r2SCAN+rVV10 with HSE06 band edges predicts that Pr substituting for Na in Na14Mg2Te9 (P-3, no. 147) (Wyckoff position 6g (0.02, 0.35, 0.09)) (remark: further charges may be stable) has an emission width at 300 K (hole capture at charge +1) of 0.38 eV.

r2SCAN meta-GGA predicts that the (10-11) facet of Ca4PtO6 (R-3c, no. 167) (O termination above 2 Ca, from the bulk band edges) has an ionization energy of 3.65 eV.